First-principles data

formula  case  functional  remark  net spin moment [Bohr magnetons]
one Se atom on free-standing monolayer 1H-MoS2 with two S vacancies, one in each face and as close as they can be  at the transition state for passing through  RPBE-D3(0) on r2SCAN+rVV10 geometries  bonds of the sheet break open  2